## Li2V2Os2SnPb (#115)
DFT (PBEsol) results
energy relative to the composition-weighted average of LiVOsSn and LiVOsPb in their F-43m forms: 0.114 meV per atom